Calculated properties

crystal; system; method; remark; E − E(bulk R3̄c corundum + free H₂O) at 0 K [meV per cation]; energy of the crystal that it was cut from relative to the bulk α (corundum, R-3c) phase [meV per cation]
free-standing θ-Al₂O₃(100) slab (C2/m) with 6 cation layers; indexed on a 11.8 × 2.9 × 5.6 Å cell, 2×1 cell, with 3 H2O taken up on each face per 33 Å² cell; one-shot HSE06 on r²SCAN+rVV10 orbitals and geometries; not checked against measurements; 11.1; 45.1